DFT results

We ran DFT-r2SCAN on a (001)-oriented surface of Fe-Co-Pt compound Fe3Co2Pt4 (No. 12) (15.0-Å-thick slab) (remark: doubtful: it includes the strain energy of another functional's geometry) and found that its surface energy per unit area is 2.12 J/m2. We ran DFT-PBEsol on a (11-20)-oriented surface of Ir-Co compound IrCo (No. 187) (4.0-Å-thick slab) and found that its surface energy per unit area is 3.12 J/m2. We ran DFT-PBEsol on the (010) surface of CdSnZnO3 (P21/m) (4.4 Å film) and found that its surface energy per unit area is 0.57 J/m2. We ran DFT-PBEsol on a (100)-oriented surface of silver nickel oxide (AgNiO2) (No. 12) (10.4-Å-thick slab) (remark: doubtful) and found that its surface energy per unit area is 0.33 J/m2. When a (11-20)-oriented surface of disodium peroxide (NaO) (No. 194) (7.4-Å-thick slab) is calculated with DFT-HSE06, the surface energy per unit area is 0.68 J/m2. We ran DFT (LDA) on a (11-20)-oriented surface of Zn4CdSeTe4 (No. 160) (4.3-Å-thick slab) (remark: doubtful: it includes the strain energy of another functional's geometry) and found that its surface energy per unit area is 0.40 J/m2. When a (100)-oriented surface of Pd-Cu-Al compound Pd6CuAl2 (No. 69) (6.0-Å-thick slab) is calculated with DFT-HSE06 (remark: doubtful: it includes the strain energy of another functional's geometry), the surface energy per unit area is 1.51 J/m2. When a (001)-oriented surface of Ba-Pd-Zn compound BaPdZn2 (No. 63) (3.8-Å-thick slab) is calculated with DFT (LDA) (remark: doubtful: it includes the strain energy of another functional's geometry), the surface energy per unit area is 0.83 J/m2. We ran DFT-r2SCAN on a (001)-oriented surface of Zr-Al compound Zr4Al (No. 87) (4.2-Å-thick slab) and found that its surface energy per unit area is 1.47 J/m2. We ran Stillinger-Weber (force field) on a (010)-oriented surface of ZnHgSSe (No. 6) (6.0-Å-thick slab) and found that its surface energy per unit area is 0.77 J/m2. When a (10-11)-oriented surface of calcium silver sulfide CaAg2S2 (No. 164) (9.5-Å-thick slab) is calculated with MS2 (remark: doubtful: it includes the strain energy of another functional's geometry), the surface energy per unit area is 0.36 J/m2. We ran DFT-PBEsol on the (110) surface of Nb2VMo (Fm-3m) (8.9 Å film) and found that its surface energy per unit area is 2.59 J/m2. We ran r²SCAN+SOC on a (010)-oriented surface of HgAg2SiSe3Te (No. 8) (8.3-Å-thick slab) (remark: doubtful: it includes the strain energy of another functional's geometry) and found that its surface energy per unit area is 0.26 J/m2. When a (11-20)-oriented surface of Hg2Cd3S2Te3 (No. 160) (8.8-Å-thick slab) is calculated with vdW-DF2 (remark: doubtful: it includes the strain energy of another functional's geometry), the surface energy per unit area is 0.24 J/m2. We ran DFT-HSE06 on a (100)-oriented surface of lanthanum platinum gold silicide LaPtAuSi2 (No. 129) (6.5-Å-thick slab) (remark: doubtful: it includes the strain energy of another functional's geometry) and found that its surface energy per unit area is 1.43 J/m2. We ran r²SCAN+SOC on a (11-20)-oriented surface of Hg3CdSe2Te2 (No. 160) (11.2-Å-thick slab) (remark: doubtful: it includes the strain energy of another functional's geometry) and found that its surface energy per unit area is 0.18 J/m2. We ran DFT-r2SCAN on a (001)-oriented surface of Ca2GeS4 (No. 70) (11.3-Å-thick slab) and found that its surface energy per unit area is 0.44 J/m2. When a (001)-oriented surface of NaCl-type indium(II) selenide (11.6-Å-thick slab) is calculated with DFT (LDA) (remark: doubtful: it includes the strain energy of another functional's geometry), the surface energy per unit area is 0.39 J/m2. When a (001)-oriented surface of Ca-Ni-In compound Ca3Ni4In4 (No. 217) (7.7-Å-thick slab) is calculated with DFT-PBEsol, the surface energy per unit area is 1.23 J/m2. We ran DFT (LDA) on a (110)-oriented surface of La-Pd-Ga compound La2PdGa (No. 123) (5.1-Å-thick slab) (remark: doubtful: it includes the strain energy of another functional's geometry) and found that its surface energy per unit area is 0.90 J/m2. We ran DFT-PBEsol on a (11-20)-oriented surface of manganese molybdenum phosphide MnMoP2 (No. 194) (4.8-Å-thick slab) and found that its surface energy per unit area is 2.39 J/m2. When a (101)-oriented surface of Sc-Pt-Au compound Sc5PtAu4 (No. 123) (9.9-Å-thick slab) is calculated with HSE03 (remark: doubtful: it includes the strain energy of another functional's geometry), the surface energy per unit area is 1.51 J/m2. When a (110)-oriented surface of pyrite-type magnesium dioxide (5.1-Å-thick slab) is calculated with DFT-HSE06, the surface energy per unit area is 1.91 J/m2. When a (10-11)-oriented surface of Mg-Zr compound MgZr2 (No. 12) (8.2-Å-thick slab) is calculated with DFT-HSE06 (remark: doubtful: it includes the strain energy of another functional's geometry), the surface energy per unit area is 1.56 J/m2.